Calculated properties

- orthorhombic CoCrO₄ [Cmcm, #63]: PBEsol density of states within about 0.4 eV of the Fermi level 0.504 states/eV per atom, spin polarisation near the Fermi level 24.18 %, largest spin moment on one atom 0.380 μB
- tetragonal Hf₂Sb [I4/mmm, #139], silicon dopant on an antimony site (Si_Sb), 1 of 16 replaced: optB88-vdW density of states within about 0.4 eV of the Fermi level 0.686 states/eV per atom